DFT results

Q: What does DFT (PBEsol) give for PtNi3GeSi3 (Pm) (+3% uniaxial strain along [100])?
A: The DOS within ~0.2 eV of E_F is 0.292 states/eV per atom and the tension-positive uniaxial stress is 5.187 GPa.

Task: estimate the PET-OMat-S (machine-learned potential) result for ordered PbS0.25Se0.75 (#187) (remark: without LO-TO splitting).
Answer: highest phonon wavenumber at q = 0 (without LO–TO splitting) 167 cm^-1

Task: estimate the SCAN result for Ta2ZnSi (#47) (remark: doubtful: it includes the strain energy of another functional's geometry).
Answer: E_form -0.08 eV/atom

Q: What does PET-OMat-S (machine-learned potential) give for Ni3AgCu2Sn2 (#65)?
A: The V/N is 14.3 Å^3/atom.